Simulation summary

| formula | symmetry | system | theory | remark | ΔE<sub>f</sub> [eV] |
|---|---|---|---|---|---|
| PdAu14In | Amm2 | neutral Au vacancy (site 4 of 7), 32-atom cell, from the pure elements | AM05 | doubtful: it includes the strain energy of another functional's geometry | 1.09 |
| rhombohedral CsLaIn<sub>2</sub>Br<sub>6</sub> | R3 | neutral cesium monovacancy, 40-atom supercell, referenced to the pure elements | HSE06 | doubtful: it includes the strain energy of another functional's geometry | 3.48 |
| orthorhombic K<sub>3</sub>Pt<sub>2</sub>O<sub>4</sub> | Cmcm | neutral potassium monovacancy (6-fold site), 36-atom supercell, referenced to the pure elements | PET-OMat-S (machine-learned potential) | - | 2.05 |
| Mn2RhGa | F-43m | neutral Ga-on-Mn antisite (next to 4 Mn and 4 Rh), 32-atom cell, from the pure elements | PET-OMat-S (machine-learned potential) | not the ground state | -0.23 |
| Ba3SrMg8 | P3m1 | neutral Mg vacancy (site 1 of 4), 36-atom cell, from the pure elements | r2SCAN | - | 1.02 |
| triclinic HgGaAlS<sub>3</sub>Se | P1 | neutral hydrogen in an interstitial position, 35-atom supercell, referenced to the pure elements | WC | doubtful: it includes the strain energy of another functional's geometry | 1.20 |
| tetragonal BaAlSiF | P4/nmm | neutral silicon monovacancy, 32-atom supercell, referenced to the pure elements | SevenNet-0 (machine-learned potential) | - | 1.10 |
| orthorhombic InAl<sub>3</sub>N<sub>4</sub> | Amm2 | neutral aluminum monovacancy (site 2 of 2), 32-atom supercell, referenced to the pure elements | SevenNet-0 (machine-learned potential) | - | 8.45 |